Calculated properties

tetragonal (P42/nmc) HfO2 with Sc on 6.25% of the cation sites and compensating vacancies on 1.56% of the O sites, stress-free, one quasi-random Hf30Sc2O63 cell / DFT (PBEsol) (remark: the same calculation in r2SCAN+rVV10 missed its lab check; functionals disagree widely) / mean static dielectric constant at fixed strain 74.7 / smallest principal value of εr^S (static) 19.4 / intermediate principal value of the clamped static dielectric tensor 96.3 / highest principal component of the static clamped-strain permittivity 108.6
rutile TiO2 with 2 Al for Ti and 1 O vacancy in 16 formula units, lowest arrangement found, (110) film clamped to the lattice of MoO2, space group P1, the ideal rutile cell's axes a ≤ b, single domain at 0 K and fixed strain / DFT-LDA (remark: the same calculation in r2SCAN+rVV10 missed its lab check; the rutile cell can't hold a distortion that may lower it; functionals disagree on whether it's polar; for one orientation of the dopants; the cell is polar, so this may be a frozen ferroelectric's response; undoped rutile TiO2 comes out much too soft) / isotropic average of the static dielectric tensor 183 / static εr perpendicular to the film surface 44.8 / static dielectric constant ε0 in the a direction 131 / static dielectric constant along b 127 / zero-frequency relative permittivity for E ∥ c 291
monoclinic (P21/c) ZrO2 with N on 3.12% of the anion sites and compensating vacancies on 1.56% of the O sites, stress-free, Zr32O61N2 cell / r²SCAN+rVV10 / mean static dielectric constant at fixed strain 19.7 / smallest principal value of εr^S (static) 16.6 / intermediate principal value of the clamped static dielectric tensor 20.8 / highest principal component of the static clamped-strain permittivity 21.8
P21/c HfO2 co-doped with 6.25% La and 6.25% Y on the cation sublattice, charge-compensated by vacancies on 3.12% of O sites, stress-free, Hf28La2Y2O62 SQS supercell, one configuration / r²SCAN+rVV10 / mean static dielectric constant at fixed strain 18.5 / smallest principal value of εr^S (static) 15.8 / intermediate principal value of the clamped static dielectric tensor 19.3 / highest principal component of the static clamped-strain permittivity 20.4
Sc-doped tetragonal (P42/nmc) Hf0.5Zr0.5O2 with Sc on 6.25% of cation sites and compensating vacancies on 1.56% of O sites, film constrained in plane to the (001) net of the polar phase, biaxially strained by 0%, own lowest-energy orientation, alloy modeled by one Hf15Zr15Sc2O63 SQS / r²SCAN+rVV10 (remark: this method missed its lab check; linear only in small fields; functionals disagree widely) / mean static dielectric constant at fixed strain 60.1 / static permittivity normal to the film at fixed strain, with its fourfold axis in the film's plane 78.8 / smallest principal value of εr^S (static) 18.7 / intermediate principal value of the clamped static dielectric tensor 77.7 / highest principal component of the static clamped-strain permittivity 84.0
TiO2 in the rutile structure with Ce occupying 1 of the Ti sites in 8 formula units, stress-free, space group P1, the ideal rutile cell's axes a ≤ b, single domain at 0 K and fixed strain / DFT-LDA (remark: the same calculation in r2SCAN+rVV10 missed its lab check; a very soft mode makes the permittivity uncertain along one axis; functionals disagree on how polar it is; the cell is polar, so this may be a frozen ferroelectric's response; undoped rutile TiO2 comes out much too soft) / isotropic average of the static dielectric tensor 219 / static dielectric constant ε0 in the a direction 246 / static dielectric constant along b 201 / zero-frequency relative permittivity for E ∥ c 209
Sr-doped tetragonal (P42/nmc) ZrO2 with Sr on 3.12% of cation sites and compensating vacancies on 1.56% of O sites, film constrained in plane to the (001) net of the polar phase, biaxially strained by +1%, own lowest-energy orientation, alloy modeled by one Zr31SrO63 SQS / DFT-LDA (remark: the same calculation in r2SCAN+rVV10 missed its lab check; the tetragonal cell is distorted, and is tetragonal only on average; linear only in small fields; functionals disagree widely) / mean static dielectric constant at fixed strain 38.4 / static permittivity normal to the film at fixed strain, with its fourfold axis in the film's plane 42.6 / smallest principal value of εr^S (static) 21.9 / intermediate principal value of the clamped static dielectric tensor 36.4 / highest principal component of the static clamped-strain permittivity 56.9
Al,Sc-codoped polar orthorhombic (Pca2_1) Hf0.5Zr0.5O2 with Al on 6.25% and Sc on 6.25% of the cation sites and compensating vacancies on 3.12% of the O sites, stress-free, Hf14Zr14Al2Sc2O62 SQS supercell, one configuration / HSE06 hybrid DFT (remark: a more distorted form of the stress-free polar phase is lower) / mean static dielectric constant at fixed strain 28.3 / εa at fixed strain (static, long axis) 20.0 / clamped static relative permittivity along b 26.9 / clamped static relative permittivity along the polar axis c 38.1
cell of 16 MgO formula units in the NaCl structure with 2 Be substituting for Mg, one quasi-random cell, (001) film at 0% biaxial strain, space group Cm, pseudocubic axes a ≤ b, single domain at 0 K and fixed strain / r²SCAN+rVV10 with PBEsol's Born charges and ε∞ (remark: this method missed its lab check; r2SCAN+rVV10 misses the rise in permittivity seen in real (Be,Mg)O films) / isotropic average of the static dielectric tensor 9.70 / static εr perpendicular to the film surface 9.44 / static dielectric constant ε0 in the a direction 9.44 / static dielectric constant along b 10.2 / zero-frequency relative permittivity for E ∥ c 9.44
Er-doped tetragonal (P42/nmc) ZrO2 with Er on 6.25% of cation sites and compensating vacancies on 1.56% of O sites, film constrained in plane to the (111) net of the polar phase, biaxially strained by +2%, own lowest-energy orientation, alloy modeled by one Zr30Er2O63 SQS / r2SCAN meta-GGA (remark: the same calculation in r2SCAN+rVV10 missed its lab check; the tetragonal cell is distorted, and is tetragonal only on average) / mean static dielectric constant at fixed strain 40.5 / static κ normal to the film at fixed strain, fourfold axis about 55° off the film normal 28.3 / smallest principal value of εr^S (static) 20.4 / intermediate principal value of the clamped static dielectric tensor 34.3 / highest principal component of the static clamped-strain permittivity 66.6
polar orthorhombic Hf0.5Zr0.5O2 doped with 6.25% La (cation-site basis) with both compensating (1.56%) and uncompensated (3.12%) vacancies on the O sites, stress-free, Hf15Zr15La2O61 SQS supercell, one configuration / HSE06 hybrid DFT (remark: not checked against measurements) / mean static dielectric constant at fixed strain 23.7 / mean high-frequency relative permittivity 4.97 / εa at fixed strain (static, long axis) 20.8 / clamped static relative permittivity along b 25.0 / clamped static relative permittivity along the polar axis c 25.4
Gd-doped tetragonal (P42/nmc) HfO2 with Gd on 6.25% of cation sites and compensating vacancies on 1.56% of O sites, film constrained in plane to the (001) net of the polar phase, biaxially strained by 0%, own lowest-energy orientation, alloy modeled by one Hf30Gd2O63 SQS / r²SCAN+rVV10 (remark: this method missed its lab check; the tetragonal cell is distorted, and is tetragonal only on average) / mean static dielectric constant at fixed strain 27.9 / static permittivity normal to the film at fixed strain, with its fourfold axis in the film's plane 30.3 / smallest principal value of εr^S (static) 19.9 / intermediate principal value of the clamped static dielectric tensor 27.8 / highest principal component of the static clamped-strain permittivity 36.1
P21/c HfO2 with 6.25% of the cations replaced by Al and 6.25% by Nb, film constrained in plane to the (001) net of the polar phase, biaxially strained by 0%, own lowest-energy orientation, alloy modeled by one Hf28Al2Nb2O64 SQS / DFT-LDA (remark: not checked against measurements) / mean static dielectric constant at fixed strain 18.7 / static ε^S33 in the film frame, long axis along the normal and twofold axis in the plane 15.4 / mean high-frequency relative permittivity 5.08 / smallest principal value of εr^S (static) 15.2 / intermediate principal value of the clamped static dielectric tensor 20.2 / highest principal component of the static clamped-strain permittivity 20.5
Pca2₁ Hf0.5Zr0.5O2 with La on 12.5% and W on 6.25% of the cation sites, stress-free, Hf13Zr13La4W2O64 SQS supercell, one configuration / DFT-LDA / mean static dielectric constant at fixed strain 29.3 / εa at fixed strain (static, long axis) 22.3 / clamped static relative permittivity along b 33.6 / clamped static relative permittivity along the polar axis c 32.2
polar orthorhombic (Pca21) Hf0.5Zr0.5O2 with uncompensated vacancies on 1.56% of the O sites, (001) film at 0% biaxial strain, one quasi-random Hf16Zr16O63 cell / DFT-LDA (remark: not checked against measurements) / mean static dielectric constant at fixed strain 22.8 / out-of-plane static relative permittivity of the film, strain-clamped 23.1 / mean high-frequency relative permittivity 5.56 / εa at fixed strain (static, long axis) 20.3 / clamped static relative permittivity along b 25.0 / clamped static relative permittivity along the polar axis c 23.1
perovskite-type SrTiO3, (110) film clamped to the lattice of SrNbO3, space group Cc, pseudocubic axes a ≤ b, single domain at 0 K and fixed strain / DFT-LDA (remark: the same calculation in r2SCAN+rVV10 missed its lab check; the cell is polar, so this may be a frozen ferroelectric's response; its symmetry isn't settled; omits the quantum motion that keeps real SrTiO3 non-polar) / isotropic average of the static dielectric tensor 105 / static εr perpendicular to the film surface 96.6 / static dielectric constant ε0 in the a direction 121 / static dielectric constant along b 121 / zero-frequency relative permittivity for E ∥ c 70.8
tetragonal (P42/nmc) HfO2 with uncompensated vacancies on 3.12% of the O sites, clamped to the polar phase's (001) plane at 0% biaxial strain, in its own lowest orientation, Hf32O62 cell / r²SCAN+rVV10 (remark: this method missed its lab check; functionals disagree widely) / mean static dielectric constant at fixed strain 82.4 / static permittivity normal to the film at fixed strain, with its fourfold axis in the film's plane 117.6 / smallest principal value of εr^S (static) 17.2 / intermediate principal value of the clamped static dielectric tensor 102.0 / highest principal component of the static clamped-strain permittivity 128.0
tetragonal (P42/nmc) HfO2 with Ti on 9.38% of the cation sites, stress-free, one quasi-random Hf29Ti3O64 cell / HSE06 hybrid DFT (remark: the same calculation in r2SCAN+rVV10 missed its lab check; the tetragonal cell is distorted, and is tetragonal only on average; the cell is held, and may deform if free; linear only in small fields) / mean static dielectric constant at fixed strain 46.1 / smallest principal value of εr^S (static) 18.0 / intermediate principal value of the clamped static dielectric tensor 48.2 / highest principal component of the static clamped-strain permittivity 72.0
vacancy-compensated Y-doped Pca2₁ Hf0.5Zr0.5O2, Y on 12.5% of cation sites and vacancies on 3.12% of O sites, (111)-oriented film at -2% biaxial strain, single Hf14Zr14Y4O62 special quasirandom structure / r²SCAN+rVV10 (remark: not checked against measurements) / mean static dielectric constant at fixed strain 22.7 / out-of-plane static relative permittivity of the film, strain-clamped 23.6 / mean high-frequency relative permittivity 4.73 / εa at fixed strain (static, long axis) 19.6 / clamped static relative permittivity along b 23.0 / clamped static relative permittivity along the polar axis c 25.6
Al-doped tetragonal (P42/nmc) Hf0.5Zr0.5O2 with Al on 12.5% of cation sites and compensating vacancies on 3.12% of O sites, film constrained in plane to the (001) net of the polar phase, biaxially strained by +2%, own lowest-energy orientation, alloy modeled by one Hf14Zr14Al4O62 SQS / r²SCAN+rVV10 (remark: this method missed its lab check; the tetragonal cell is distorted, and is tetragonal only on average) / mean static dielectric constant at fixed strain 26.0 / static permittivity normal to the film at fixed strain, with its fourfold axis in the film's plane 28.0 / smallest principal value of εr^S (static) 20.1 / intermediate principal value of the clamped static dielectric tensor 28.2 / highest principal component of the static clamped-strain permittivity 29.6
La/F co-substituted polar orthorhombic HfO2, La at 3.12% of the cation sublattice and F at 1.56% of the anion sublattice, stress-free, Hf31LaO63F SQS supercell, one configuration / DFT (PBEsol) / mean static dielectric constant at fixed strain 22.6 / εa at fixed strain (static, long axis) 20.3 / clamped static relative permittivity along b 24.9 / clamped static relative permittivity along the polar axis c 22.6
anatase TiO2 with 1 Mg for Ti and 1 O vacancy in 16 formula units, lowest arrangement found, stress-free, space group Pm, the ideal anatase cell's axes a ≤ b, single domain at 0 K and fixed strain / r²SCAN+rVV10 with PBEsol's Born charges and ε∞ (remark: this method missed its lab check; the cell is polar, so this may be a frozen ferroelectric's response) / isotropic average of the static dielectric tensor 43.3 / static dielectric constant ε0 in the a direction 51.8 / static dielectric constant along b 54.5 / zero-frequency relative permittivity for E ∥ c 23.5
yttrium–silicon co-doped tetragonal HfO2 (P42/nmc), on 12.5% and 6.25% of cation sites respectively, with 3.12% of O sites vacant as compensation, stress-free, Hf26Y4Si2O62 SQS supercell, one configuration / DFT-LDA (remark: the same calculation in r2SCAN+rVV10 missed its lab check; the tetragonal cell is distorted, and is tetragonal only on average; the cell is held, and may deform if free) / mean static dielectric constant at fixed strain 27.9 / smallest principal value of εr^S (static) 22.5 / intermediate principal value of the clamped static dielectric tensor 27.6 / highest principal component of the static clamped-strain permittivity 33.6
Ge-doped tetragonal Hf0.5Zr0.5O2 (P42/nmc) with 6.25% of the cation sites substituted, film constrained in plane to the (001) net of the polar phase, biaxially strained by +2%, own lowest-energy orientation, alloy modeled by one Hf15Zr15Ge2O64 SQS / DFT-LDA (remark: the same calculation in r2SCAN+rVV10 missed its lab check; the tetragonal cell is distorted, and is tetragonal only on average) / mean static dielectric constant at fixed strain 22.5 / static permittivity normal to the film at fixed strain, with its fourfold axis in the film's plane 25.4 / smallest principal value of εr^S (static) 18.4 / intermediate principal value of the clamped static dielectric tensor 23.6 / highest principal component of the static clamped-strain permittivity 25.5